Simulation summary

- ScMgPt2 (P4/mmm): DFT (r2SCAN) hyperbolic window width 0.10 eV, average imaginary part of the interband relative permittivity (800–2500 nm) 30
- Sc-Fe-Rh compound Sc2Fe3Rh (P6_3/mmc, no. 194): DFT (r2SCAN) hyperbolic window width 0.00 eV, average imaginary part of the interband relative permittivity (800–2500 nm) 51